Calculated properties

PbS(111) on top of rhombohedral InSe(0001)
functional: r2SCAN+rVV10
work of separation: 0.248 J m-2
closest atomic contact across the interface: 3.58 Å
interfacial dipole shift: -0.384 eV